Computed values

Q: What does r2SCAN on r2SCAN+rVV10 geometries give for a free-standing (110) film of 8 cation layers cut from monoclinic (P21/c) HfO2 (with 3 H2O taken up on each face per 38 Å² cell) (remark: not checked against measurements; sensitive to the arrangement of H)?
A: The size of the vacuum-level shift from one face to the other is 0.01 eV.

Task: estimate the LDA on r2SCAN+rVV10 geometries result for a freestanding (111)-oriented monoclinic ZrO2 (P21/c) thin film with a thickness of 3 cation layers (4 H2O adsorbed on each surface per 49 Å² cell) (remark: not checked against measurements; sensitive to the arrangement of H).
Answer: size of the vacuum-level shift from one face to the other 0.00 eV

Task: estimate the LDA on r2SCAN+rVV10 geometries result for a substrate-free TiO2 film (tetragonal rutile, P42/mnm) with (001) orientation and 10 layers of cations ((2×2) cell, 4 NH3(ads)/84 Å² on each side) (remark: not checked against measurements; sensitive to the arrangement of H).
Answer: size of the vacuum-level shift from one face to the other 0.01 eV

Q: What does r2SCAN on r2SCAN+rVV10 geometries give for a freestanding (010)-oriented monoclinic Hf0.5Zr0.5O2 (P21/c) thin film with a thickness of 6 cation layers (Hf and Zr on alternate atomic planes, top and bottom surfaces each with 2 O exchanged for 2 NH per 27 Å² cell) (remark: not checked against measurements; sensitive to the arrangement of H)?
A: The size of the vacuum-level shift from one face to the other is 0.01 eV.